crystal & functional & Cu–I bond distance (reacting bond, first reactant) [Å] & first-reactant Mayer bond order for the Cu–I bond that undergoes reaction & atomic charge of Cu in the first reactant from Hirshfeld population analysis [e] & length of the hydrogen–oxygen bond that reacts in the second reactant [Å] & Mayer bond order of the second reactant's reacting hydrogen–oxygen bond \\
\hline
gas-phase reaction CuI + H$_2$O$_2$ → Cu(OOH) + HI & ωB97X-D3(BJ) & 2.37 & 1.04 & 0.36 & 0.97 & 0.98 \\